Computed values

InGaPAs (R3m), -2% biaxial strain in the (0001) plane; PET-OMat-S (machine-learned potential); elastic strain energy: 8.519 meV atom⁻¹; avg. in-plane stress (+ = tension): -2.810 GPa